Computed values

Crystal & Symmetry & Functional & E$_{mix}$ (ref. LaSe$_2$ and LaS$_2$, both Immm) [meV atom⁻¹] \\
\hline
monoclinic LaSeS & Cm & PBEsol & 16.28 \\